Simulation summary

At the DFT-r2SCAN level, the (110) surface of MnFe2Co (space group Pmm2) (10.2 Å film) shows a surface formation energy of 2.40 J/m^2.

At the DFT-PBEsol level, a (110)-oriented ordered Hf0.75Zr0.25C surface (space group P4/mmm) (6.9 Å thick film) shows a surface formation energy of 1.97 J/m^2.

At the PET-OMat-S (machine-learned potential) level, a neutral titanium-on-hafnium antisite in hafnium titanium tantalum nitride Hf3Ti4TaN8 (space group R-3m) (vs. pure elements, 32 atoms/cell) shows a defect formation energy of 0.00 eV.

At the rVV10 level, the indium selenide In3Se4 (space group R-3m) shows a density of electronic states g(E) within roughly 0.4 eV on either side of the Fermi level of 0.211 states/eV per atom, a shear modulus (VRH average) of 18.04 GPa, a Young's modulus E in the Hill approximation of 47.06 GPa, an elastic tensor component C11 of 83.66 GPa, an elastic tensor component C12 of 34.18 GPa and an elastic tensor component C13 of 23.62 GPa.